Computed values

formula	symmetry	case	functional	remark	result
monoclinic indium gallium zinc oxide InGaZnO₄	P2/m	lithium-silicon pair (Li(Zn)–Si(Ga)), Ga and Zn ordered in rows, charge +1, spin 1/2, about C1 symmetry, nucleus: In with 6 O at 2.15 to 2.25 Å, 3.11 Å from the atom with the most spin	DD-PBE0 on HSE06 geometries	the isotropic part lacks core polarization	A_iso(¹¹⁵In) -14.3 MHz; ¹¹⁵In dipolar hyperfine coupling T (A∥ = A_iso + 2T) -0.54 MHz
gas-phase reaction TaI5 + H2S → TaI4(SH) + HI	-	-	r2SCAN-D4//PBE0-D3(BJ)	not checked against measurements; the barrier from the reactants' complex may be much higher	one-step barrier height in enthalpy at 298 K with respect to the free reactants 13.0 kJ mol⁻¹
CH₂CNHCH* → CH₂CNHC* + H* on Co(0001)	-	-	harmonic transition-state theory on optB88-vdW//rev-vdW-DF2	the same calculation in rev-vdW-DF2 missed its lab check on barriers	decadic logarithm of the forward rate coefficient in s⁻¹ at 200 °C 7.5; decadic logarithm of the forward rate coefficient in s⁻¹ at 300 °C 8.5; decadic logarithm of the forward rate coefficient in s⁻¹ at 400 °C 9.2; log10 kb (s⁻¹ per site, unit coverages) at 300 °C 8.1
monoclinic (P21/c) HfO2 with Si on 6.25% of the cation sites, with the dopants filling adjacent cation planes in turn, normal to the polar phase's b axis	-	stress-free, Hf30Si2O64 cell	DFT-LDA	not checked against measurements	energy referenced to the polar Pca21 structure -46.3 meV per formula unit
isolated neutral H–B atom pair	-	lowest electronic state obtained, classical binary collision, repulsive part of the potential only, boron on hydrogen at rest, incident energy in the lab frame	scalar-relativistic r2SCAN	not checked against measurements	Sn(E = 1172 eV) 64.4 eV Å²; Sn(E = 3517 eV) 59.4 eV Å²; Sn(E = 11724 eV) 40.7 eV Å²
short-circuited TiC(111)/GaN(0001)/TiC(111) capacitor with a wurtzite film and C-terminated electrodes	-	t = 8 cation layers, B1 TiC strain-matched to the film, single-domain state	r2SCAN+rVV10	the same calculation in HSE06 missed its lab check; an interface reacted; a band edge is near the Fermi level in r2SCAN+rVV10, so carriers may spill into the film; in GaN, electron barriers came out too high and hole barriers too low	electron SBH at the interface on the tail side of the polarization vector 0.28 eV; electron SBH at the interface on the head side of the polarization vector 1.94 eV; depth of the valence-band maximum below the electrode Fermi level (P away from the interface) 2.00 eV; hole SBH at the interface on the head side of the polarization vector 0.34 eV
isolated neutral C–Hf atom pair	-	lowest state identified, negative values mean the hafnium end is negative	scalar-relativistic r2SCAN	-	dipole moment μ at an interatomic distance of 0.5 Å 0.45 D; dipole moment μ at an interatomic distance of 0.6 Å 0.97 D; dipole moment μ at an interatomic distance of 0.7 Å -0.57 D; dipole moment μ at an interatomic distance of 0.8 Å 0.22 D; dipole moment μ at an interatomic distance of 0.9 Å 1.59 D; dipole moment μ at an interatomic distance of 1 Å -0.93 D
HfCl₂(OH) → HfCl₂ + OH (gas phase)	-	-	CCSD(T)//ωB97X-D3(BJ)	not checked against measurements; spin-contaminated	dissociation energy at 0 K 5.65 eV